Crystal, System, Method, Remark, Result
Hf(OiPr)4 adsorbed on amorphous SiO2 with 4.1 F per nm², "adsorbed without dissociation, 0.69/nm²", ωB97M-V//r2SCAN+rVV10, "not checked against measurements; one small patch, and a learned potential made the glass; counts from the monomer, though the vapour can be largely dimers; the surface is metastable, as it has a lower form", adsorption energy (negative if bound) -1.47 eV
EtSH adsorbed on amorphous Al2O3 with 7.2 OH per nm², "adsorbed without dissociation, 0.90/nm²", r2SCAN+rVV10, "not checked against measurements; one small patch, and a learned potential made the glass; the surface is metastable, as it has a lower form", adsorption energy (negative if bound) -0.85 eV
"acetic acid adsorbed on Si(111), with one H on each top Si atom", "coverage 0.87 per nm², intact", rev-vdW-DF2//r2SCAN+rVV10, "not checked against measurements; at best metastable, as a reacted form is lower in r2SCAN+rVV10", adsorption energy (negative if bound) -0.21 eV
"H2/m-HfO2(-111) adsorption system, fluorinated surface with 18.3 fluorine atoms/nm²", "adsorbed without dissociation, 0.76/nm²", r2SCAN+rVV10, "not checked against measurements; the surface is metastable, as it has a lower form", adsorption energy (negative if bound) -0.10 eV
Br adatom on Mo(110) precovered with 8.0 N atoms per nm², slab cell with a surface area of 1.12 nm², RPBE//rev-vdW-DF2, the same calculation in rev-vdW-DF2 missed its lab check on clean surfaces, adsorption energy (negative if bound) -2.12 eV; change in adsorption energy from the clean surface (positive if weaker) 1.33 eV
CH2CCHCCH on Al/Ni-terminated NiAl(110), -, rev-vdW-DF2, this method missed its lab check, adsorption energy (negative if bound) -2.97 eV; formation energy (against CH4(g) and H2(g)) 6.40 eV
Cr(CO)6/β-Si3N4(0001) adsorption system with site densities of 6.0 per nm² for NH2 and 6.0 per nm² for NH, "adsorbed without dissociation, 0.67/nm²", RPBE-D3//r2SCAN+rVV10, not checked against measurements, adsorption energy (negative if bound) -0.43 eV
"SiMe3(OMe) adsorbed on Ru(0001), with a quarter layer of O in hcp hollows (2×2)", "adsorbed without dissociation, 0.99/nm²", RPA@PBEsol//r2SCAN+rVV10, not checked against measurements, adsorption energy (negative if bound) -0.57 eV